According to r²SCAN, Nb₃Si (niobium silicide) in I4̄ has a density of states N(E) averaged over approximately EF ± 0.4 eV of 0.754 states/eV per atom.
According to r²SCAN, Ru₃CoAl₄ intermetallic in I4/mmm (+1% (110) biaxial strain) has a volume per atom of 13.0 Å³/atom.